Simulation summary

Compound  Case  Method  Remark  Result
alpha-gallium(III) oxide  platinum interstitial  DFT-r2SCAN  the guest may have taken a host atom's site  d_min(Pt–O), q = +4 1.97 Å
ferroelectric lithium tantalate  platinum at the tantalum position  DD-RSH-CAM  -  d_min(Pt–O), q = +3 1.93 Å; displacement of Pt from the lattice site in charge state +3 0.15 Å; d_min(Pt–O), q = +2 1.95 Å; displacement of Pt from the lattice site in charge state +2 0.19 Å; d_min(Pt–O), q = +1 1.93 Å; displacement of Pt from the lattice site in charge state +1 0.15 Å